Compound & Symmetry & System & Theory & Remark & Result \\
\hline
B3 beryllium telluride & - & temperature: 300 & DFT-r2SCAN & - & lattice thermal conductivity along the most conductive direction at room temperature (BTE, r2SCAN) 77.52 W/(m·K); isotope-pure κ$_{ph}$ at room temperature, averaged over directions (BTE, r2SCAN) 153.42 W/(m·K); four-phonon scattering fraction for heat-carrying modes at room temperature from the Boltzmann transport equation with r2SCAN 10.1 %; phonon mean-free-path at a normalised accumulated thermal conductivity of 0.5 at room temperature (Peierls–Boltzmann equation, r²SCAN) 162.3 nm; lattice thermal conductivity along the a axis at room temperature from the Boltzmann transport equation with r2SCAN 77.52 W/(m·K); κ$_L$ along b at room temperature (r2SCAN, phonon BTE) 77.52 W/(m·K) \\
Ta$_9$MnFe$_{10}$Sb$_{10}$ & No. 25 & - & DFT-r2SCAN & - & mean atomic volume 17 Å^3/atom \\
MnGe$_2$O$_6$ & No. 136 & start: r²SCAN & DFT (r2SCAN) & - & E$_g$ (r2SCAN starting point of G0W0) 1.72 eV \\
CuCoO$_2$ & No. 12 & - & r2SCAN+U & - & shear modulus G 61 GPa; Young's modulus of elasticity 163 GPa \\
Ge$_5$P$_6$ & No. 12 & (40$\bar{1}$) facet & DFT-r2SCAN & may be polar & surface energy σ 0.1 J/m2 \\
Tl2HgCdO4 & P4/mmm & (210) surface & DFT-r2SCAN & - & surface energy σ 0.0 J/m2 \\
gamma-copper(I) iodide & No. 216 & (331) facet & r2SCAN+rVV10 & - & surface energy σ 0.3 J/m2 \\
SnONH & No. 160 & - & HSE06+D3 & - & net spin moment 0.0 μB/atom \\